Calculated properties

| Compound | Symmetry | Case | Theory | Result | measured |
|---|---|---|---|---|---|
| rhombohedral Zn3In2O6 | R3m | +1.5% biaxial strain in the (0001) plane | HSE06 hybrid DFT | calculated minimum direct band gap 2.256 eV; strain energy per atom 5.261 meV per atom; half-trace of the in-plane stress tensor (compression negative) 4.268 GPa | unstrained Zn3In2O6 (lamellar, wurtzite-type ZnO slabs interspersed with InO3 lamella, R-3m): band gap = 2.6 eV |
| Sr2AgAl | Fm-3m | - | HSE06 hybrid DFT | average DOS within approximately ±0.2 eV of the Fermi level 0.673 states/eV per atom; mean magnitude of the group velocity on the Fermi surface 5.392 10⁵ m/s | - |
| tetragonal Ca5Se4Te | I4/m | - | HSE06 hybrid DFT | mean atomic volume 27.5 Å³/atom | - |
| rhombohedral Cd2Mn5Te7 | R3m | on the lattice of Cd2Zn5Te7 | PBEsol+DMFT | largest persistent d-electron local moment in the paramagnet 4.776 Bohr magnetons; highest instantaneous on-site magnetic moment of the d electrons 4.800 Bohr magnetons | - |